Simulation summary

r²SCAN predicts that Bi2WO6 (space group Pca21) has a mean Bader atomic volume of bismuth of 18.5 Å^3, a mean Bader atomic volume of tungsten of 9.0 Å^3 and a mean Bader atomic volume of oxygen of 13.1 Å^3.
r²SCAN gives ordered Na0.25Li0.75NH2 (space group I-4) a mean Bader atomic volume of sodium of 9.9 Å^3, a mean Bader atomic volume of lithium of 3.2 Å^3, a mean Bader atomic volume of nitrogen of 20.4 Å^3 and a mean Bader atomic volume of hydrogen of 5.2 Å^3.
r²SCAN gives BaMgAu4Ga2 (space group R-3m) a mean Bader atomic volume of barium of 27.2 Å^3, a mean Bader atomic volume of magnesium of 5.3 Å^3, a mean Bader atomic volume of gold of 26.2 Å^3 and a mean Bader atomic volume of gallium of 16.6 Å^3.
r²SCAN predicts that RbMnZnH6 (space group P-6m2) has a mean Bader atomic volume of rubidium of 27.0 Å^3, a mean Bader atomic volume of manganese of 12.3 Å^3, a mean Bader atomic volume of zinc of 13.8 Å^3 and a mean Bader atomic volume of hydrogen of 8.4 Å^3.
r²SCAN predicts that Ti6Ir2N (space group C2/m) has a mean Bader atomic volume of titanium of 11.0 Å^3, a mean Bader atomic volume of iridium of 28.6 Å^3 and a mean Bader atomic volume of nitrogen of 10.8 Å^3.
r²SCAN gives CuAu2Zn (space group P4/mmm) a mean Bader atomic volume of copper of 11.1 Å^3, a mean Bader atomic volume of gold of 19.0 Å^3 and a mean Bader atomic volume of zinc of 11.0 Å^3.
r²SCAN predicts that Ca5Pt3 (space group I4/mcm) has a mean Bader atomic volume of calcium of 15.6 Å^3 and a mean Bader atomic volume of platinum of 41.0 Å^3.
r²SCAN predicts that Sr10Al2ClF25 (space group Fd-3m) has a mean Bader atomic volume of strontium of 16.2 Å^3, a mean Bader atomic volume of aluminum of 2.9 Å^3, a mean Bader atomic volume of chlorine of 31.2 Å^3 and a mean Bader atomic volume of fluorine of 13.9 Å^3.
r2SCAN+rVV10 predicts that C18H8CuF4N2O4 (space group P-1) has a mean Bader atomic volume of nitrogen of 12.6 Å^3, a mean Bader atomic volume of hydrogen of 5.9 Å^3, a mean Bader atomic volume of copper of 10.9 Å^3, a mean Bader atomic volume of carbon of 9.1 Å^3, a mean Bader atomic volume of oxygen of 16.3 Å^3 and a mean Bader atomic volume of fluorine of 14.8 Å^3.
r²SCAN predicts that EuNi5P3 (space group Cmcm) has a mean Bader atomic volume of europium of 17.8 Å^3, a mean Bader atomic volume of nickel of 11.0 Å^3 and a mean Bader atomic volume of phosphorus of 15.3 Å^3.
r²SCAN predicts that Ni4AlSi (space group C2/m) has a mean Bader atomic volume of nickel of 12.6 Å^3, a mean Bader atomic volume of aluminum of 5.2 Å^3 and a mean Bader atomic volume of silicon of 10.0 Å^3.
r2SCAN+rVV10 gives C10H8N2S (space group P-1) a mean Bader atomic volume of carbon of 10.3 Å^3, a mean Bader atomic volume of hydrogen of 6.1 Å^3, a mean Bader atomic volume of nitrogen of 15.9 Å^3 and a mean Bader atomic volume of sulfur of 25.6 Å^3.
r²SCAN predicts that EuOsRhB2 (space group F222) has a mean Bader atomic volume of europium of 18.2 Å^3, a mean Bader atomic volume of osmium of 19.5 Å^3, a mean Bader atomic volume of rhodium of 18.1 Å^3 and a mean Bader atomic volume of boron of 9.6 Å^3.
r²SCAN predicts that La3Au3Si2 (space group Cmcm) has a mean Bader atomic volume of lanthanum of 22.9 Å^3, a mean Bader atomic volume of gold of 28.5 Å^3 and a mean Bader atomic volume of silicon of 22.0 Å^3.
r2SCAN+rVV10 gives KTaH2Cl8 (space group P-1) a mean Bader atomic volume of potassium of 22.6 Å^3, a mean Bader atomic volume of tantalum of 10.7 Å^3, a mean Bader atomic volume of hydrogen of 3.8 Å^3 and a mean Bader atomic volume of chlorine of 31.9 Å^3.
r²SCAN predicts that YScFe4B4 (space group P4/mmm) has a mean Bader atomic volume of yttrium of 13.3 Å^3, a mean Bader atomic volume of scandium of 9.4 Å^3, a mean Bader atomic volume of iron of 11.0 Å^3 and a mean Bader atomic volume of boron of 11.3 Å^3.
r²SCAN gives protactinium diphosphide (space group P4/nmm) a mean Bader atomic volume of protactinium of 18.6 Å^3 and a mean Bader atomic volume of phosphorus of 20.1 Å^3.
r²SCAN predicts that La2Zr3Ge4 (space group P21/c) has a mean Bader atomic volume of lanthanum of 22.7 Å^3, a mean Bader atomic volume of zirconium of 17.1 Å^3 and a mean Bader atomic volume of germanium of 26.6 Å^3.
r2SCAN+rVV10 predicts that YGaBr (space group P-3m1) has a mean Bader atomic volume of yttrium of 16.3 Å^3, a mean Bader atomic volume of gallium of 23.2 Å^3 and a mean Bader atomic volume of bromine of 37.6 Å^3.
r²SCAN predicts that bcc thallium metal has a mean Bader atomic volume of thallium of 30.1 Å^3.
r2SCAN+U predicts that CuSiO3·H2O (space group R-3) has a mean Bader atomic volume of copper of 9.8 Å^3, a mean Bader atomic volume of hydrogen of 1.7 Å^3, a mean Bader atomic volume of silicon of 2.8 Å^3 and a mean Bader atomic volume of oxygen of 15.4 Å^3.
r²SCAN predicts that Pd15PtBi4 (space group P4/mmm) has a mean Bader atomic volume of palladium of 16.2 Å^3, a mean Bader atomic volume of platinum of 17.8 Å^3 and a mean Bader atomic volume of bismuth of 18.6 Å^3.
r²SCAN gives Ag4Zn2Al5 (space group C2/m) a mean Bader atomic volume of silver of 22.1 Å^3, a mean Bader atomic volume of zinc of 15.5 Å^3 and a mean Bader atomic volume of aluminum of 12.4 Å^3.
r²SCAN gives Sr5Ni4Zn (space group C2/m) a mean Bader atomic volume of strontium of 31.1 Å^3, a mean Bader atomic volume of nickel of 28.0 Å^3 and a mean Bader atomic volume of zinc of 19.3 Å^3.